Calculated properties

SnCrKS4 (Pm, no. 6) by r2SCAN → maximum local moment m_max 2.78 μ_B, saturation magnetization 0.00 T, E(lowest non-FM order) − E(FM) -20 meV per magnetic atom
Fe6Ge5 (C2/m, no. 12) by r2SCAN → V/N 13.2 Å^3/atom
Al3PtGd (I4mm, no. 107) by r2SCAN (remark: the magnetic order is undecided) → maximum local moment m_max 7.12 μ_B, saturation magnetization 0.88 T, magnitude of the spin polarization at the Fermi level 10 %, E(lowest non-FM order) − E(FM) 0.0 meV per magnetic atom
TcFe2ZnO6 (R3, no. 146) by r2SCAN → maximum local moment m_max 3.80 μ_B, saturation magnetization 0.34 T, E(lowest non-FM order) − E(FM) -292 meV per magnetic atom
Nb3Sr2KO10 (Amm2, no. 38) by r2SCAN → density ρ 4.85 g/cm3, cohesive energy per atom 6.27 eV atom⁻¹
LaCaH5 (P4/mmm, no. 123) by HSE06 → calculated bandgap energy 1.44 eV
KPbO4B (Pnma, no. 62) by DD-r2SCANH with spin-orbit coupling → minimum direct energy gap less the fundamental gap with the dielectric-dependent hybrid DD-r²SCANH 0.00 eV
Sn2MgCa2Sr (I-42d, no. 122) by r2SCAN → ΔHf -0.58 eV atom⁻¹
LiPF6 (R-3) by r2SCAN → density ρ 2.95 g/cm3, energy relative to the most stable decomposition products -73 meV per atom, cohesive energy per atom 4.24 eV atom⁻¹; vs experiment: density = 2.84 g/cm³
Mn3ZnO6 (R3, no. 146) by r2SCAN+U → maximum local moment m_max 4.04 μ_B, saturation magnetization 0.00 T, E(lowest non-FM order) − E(FM) -3 meV per magnetic atom
GaTiCu2 (Fm-3m, no. 225) by r2SCAN → shear modulus of elasticity 52 GPa, elastic modulus 141 GPa
BaLiBSe3 (P212121, no. 19) by HSEsol → ΔHf -1.16 eV atom⁻¹